Calculated properties

According to HSE06 hybrid DFT, Li2SrThO4 (Pmc21) has a calculated band-gap energy of 5.33 eV. At the DFT (PBE) level, KF2 (No. 123) shows a D_calc of 2.14 g/cc and a cohesive energy E_c of 2.92 eV per atom.